DFT results

Al on Si's site next to B on C's site in 3C-SiC [F-43m] (in its lowest form at each charge) was studied in DFT-r2SCAN (remark: not checked against measurements), where its lowest principal value of the elastic dipole (positive if it expands the crystal) (charge -1, Fermi level at the valence band top) equals 5.9 eV, its middle principal value of the elastic dipole (positive if it expands the crystal) (charge -1, Fermi level at the valence band top) equals 14.9 eV and its highest principal value of the elastic dipole (positive if it expands the crystal) (charge -1, Fermi level at the valence band top) equals 14.9 eV. Ge on Al's site next to Si on Al's site in α-Al2O3 [R-3c] (in its lowest form at each charge) was studied in DD-r2SCAN (remark: not checked against measurements), where its lowest principal value of the elastic dipole (positive if it expands the crystal) (charge 0) equals 10.0 eV, its middle principal value of the elastic dipole (positive if it expands the crystal) (charge 0) equals 16.7 eV and its highest principal value of the elastic dipole (positive if it expands the crystal) (charge 0) equals 16.7 eV. Within DFT-HSE06, a complex of interstitial Cu and In incorporated on the Hf sublattice in baddeleyite-type HfO2 (most stable configuration of each charge state) (remark: the supercell may bias an open shell's anisotropy; not checked against measurements) is found to have a lowest principal value of the elastic dipole (positive if it expands the crystal) (charge +1, Fermi level at the valence band top) of 5.7 eV, a middle principal value of the elastic dipole (positive if it expands the crystal) (charge +1, Fermi level at the valence band top) of 11.4 eV and a highest principal value of the elastic dipole (positive if it expands the crystal) (charge +1, Fermi level at the valence band top) of 15.9 eV.